DFT results

## orthorhombic Fe$_{3}$B (Pnma), (001) slab
DFT (r2SCAN) results
γ$_{surf}$: 2.64 J/m^2

## Fe3Ir5 (Cmmm), (110) surface
DFT (r2SCAN) results
γ$_{surf}$: 2.59 J/m^2

## ordered Mg$_{0.75}$Hg$_{0.25}$Te (P$\bar{4}$3m), (310) slab
DFT (r2SCAN) results
γ$_{surf}$: 0.43 J/m^2

## CoMo$_{4}$Zr$_{9}$ (P6$_{3}$/mmc), (0001) slab, non-spin-polarized
DFT (r2SCAN) results
γ$_{surf}$: 2.11 J/m^2

## GaCdAgTe$_{3}$ (Cm), (100) slab
DFT (r2SCAN) results
remark: may be polar
γ$_{surf}$: 0.31 J/m^2

## ordered Mg$_{0.125}$Zn$_{0.875}$O (P3m1), (10$\bar{1}$0) slab
DFT (r2SCAN) results
γ$_{surf}$: 1.14 J/m^2

## SnInSb (P3m1), (0001) slab
r2SCAN+rVV10 results
γ$_{surf}$: 0.60 J/m^2

## WC-type HfS (P$\bar{6}$m2), (20$\bar{2}$1) slab
DFT (r2SCAN) results
γ$_{surf}$: 1.88 J/m^2

## In$_{2}$Th$_{3}$C (P4$_{1}$32), (520) slab
DFT (r2SCAN) results
γ$_{surf}$: 1.06 J/m^2

## La$_{3}$Si$_{2}$O (C2/c), (110) slab
DFT (r2SCAN) results
γ$_{surf}$: 0.75 J/m^2

## B2 ZrCo (Pm-3m), (211) surface
DFT (r2SCAN) results
γ$_{surf}$: 2.18 J/m^2

## Zr$_{4}$InN$_{3}$ (P6$_{3}$/mmc), (0001) slab
DFT (r2SCAN) results
γ$_{surf}$: 1.88 J/m^2

## HfNiF$_{6}$ (R$\bar{3}$), (01$\bar{1}$2) slab
r2SCAN+U results
γ$_{surf}$: 0.46 J/m^2

## PbCd$_{3}$Ho (Cmmm), (010) slab
DFT (r2SCAN) results
γ$_{surf}$: 0.70 J/m^2

## UPb$_{2}$CaO$_{6}$ (P2$_{1}$/c), (11$\bar{1}$) slab
DFT (r2SCAN) results
γ$_{surf}$: 0.57 J/m^2

## inverse spinel Fe$_{2}$NiO$_{4}$ (Imma), (110) slab
r2SCAN+U results
γ$_{surf}$: 1.52 J/m^2